Simulation summary

| Compound | Symmetry | Functional | Result |
|---|---|---|---|
| LaCsS2 | P6_3/mmc | PBEsol+SOC | calculated band gap 2.39 eV |
| ScInO2 | R-3m | hybrid DFT (HSE06) | volume 15.2 Å³/atom |
| Zn3GaAl | P63mc | DFT (PBEsol) | volume 15.2 Å³/atom |
| GaAuNiSr | R3m | DFT (PBEsol) | formation energy -0.45 eV/atom |